hybrid DFT (HSE06) gives Ca2Ge3O8 (R-3m) an energy of formation of -2.18 eV per atom.